Computed values

## tetragonal Pt4Au5 (I4/mmm, tetragonal), Va_Au^× (next to 6 Au and 6 Pt), cell size N_atoms = 27
DFT-r2SCAN results
DOS within ~0.4 eV of EF: 0.813 states/eV per atom

## PtSiS, (100)-cut slab, approximately 9 Å thick, with Se on the outermost S sites
DFT-PBEsol results
mean distance to the closest neighbouring atom: 2.246 angstrom
out-of-plane distance between the outermost atoms: 7.611 angstrom
minimum distance d_min from a substitution site to any atom in the rest of the slab: 2.361 angstrom

## monoclinic NbS2Br2 (C2/m, monoclinic)
HSE06+D3 results
calculated minimum direct band gap: 2.462 eV

## monoclinic Sc6S5 (C2/m, monoclinic)
PET-OMat-S (machine-learned potential) results
volume: 18.8 Å^3/atom

## Mg3CdZn4O8 (P3m1), neutral Zn-on-Mg antisite (site 2 of 3), 48-atom cell, from the pure elements
SevenNet-0 (machine-learned potential) results
ΔEf: 2.34 eV

## orthorhombic Ti3Rh2NiGaAl2 (Amm2, orthorhombic), Ni_Ti^× (site 2 of 2), 27-atom cell, μi = μi(pure element)
DFT-HSE06 results
remark: doubtful: it includes the strain energy of another functional's geometry
ΔEf: 2.10 eV

## rhombohedral RhPt2Sn4 (R-3m, rhombohedral), (10-11) surface plane, 7.2 Å thick
DFT-r2SCAN results
DOS within ~0.2 eV of EF: 0.445 states/eV per atom

## monoclinic Pt4CuSn (C2/m, monoclinic), (010) surface plane, 9.4 Å thick
r²SCAN+SOC results
work function φ: 5.30 eV

## orthorhombic LaPd (Pnma, orthorhombic), Zr_La, 12.5% Zr doping
DFT-r2SCAN results
a: 7.309 angstrom
b-axis length: 4.741 angstrom
c-axis lattice parameter: 5.696 angstrom
mean distance between the dopant and its 7 nearest neighbours: 2.895 angstrom
per-atom volume change ΔV/V0: -3.450 %

## CuBiSeTe, Se_Te^× in a sheet, 32-atom cell, μi = μi(pure element)
DFT-r2SCAN results
ΔEf: -0.28 eV

## Rb6Te5Se (P31m)
vdW-DF2 results
conduction-band effective mass: 0.28 m_0

## orthorhombic BaCaSi (Pnma, orthorhombic), (010) surface plane, 10.0 Å thick
DFT-HSE06 results
calculated minimum direct band gap: 0.693 eV

## PtSSe (R-3m), sheet, 2 layers
optB88-vdW results
conduction band minimum below the vacuum level: 5.00 eV

## Zr4CoNi (Cmme)
MACE-MPA-0 (machine-learned potential) results
volume: 18.6 Å^3/atom

## ZrPt6Ag (P4/mmm)
HISS results
DOS within ~0.4 eV of EF: 0.596 states/eV per atom

## tetragonal Sr2CuO2ClBr (I4mm, tetragonal), (100) surface plane, 3.9 Å thick
DFT-PBEsol results
remark: doubtful
work function φ: 5.03 eV

## trigonal Mg2Ir3Sb (P-3m1, trigonal), (10-10) surface plane, 3.8 Å thick
r²SCAN+SOC results
remark: doubtful: it includes the strain energy of another functional's geometry
surface energy σ: 1.76 J m-2

## monoclinic TiSiGe (P2/c, monoclinic), (001) surface plane, 4.2 Å thick
DFT-PBEsol results
DOS within ~0.2 eV of EF: 0.510 states/eV per atom

## hexagonal cesium manganese tribromide (P63/mmc, hexagonal)
DFT (LDA) results
remark: not the ground state
magnetic moment per atom: 1.00 μB per atom

## zinc blende ZnPo, Va_Po^×, 32-atom supercell, Po-rich conditions
AM05 results
remark: doubtful: it includes the strain energy of another functional's geometry
ΔEf: 2.62 eV

## double perovskite calcium magnesium tungstate, (010) surface plane, 8.3 Å thick
DFT-PBEsol results
conduction band minimum below the vacuum level: 3.47 eV

## WMoS3Te (Pm), sheet, 1 layer
r²SCAN+D3(BJ) results
mh* (harmonic average over directions): 3.424 m_0

## orthorhombic Cs4Mg2SnSi (Amm2, orthorhombic)
vdW-DF results
remark: doubtful: the gap is so narrow that the bands may be inverted
mh* (harmonic average over directions): 0.861 m_0

## Rb2NaZrOF5 (I4mm), neutral Na-on-Rb antisite, 30-atom cell, from the pure elements
optB88-vdW results
remark: doubtful: it includes the strain energy of another functional's geometry
ΔEf: 0.82 eV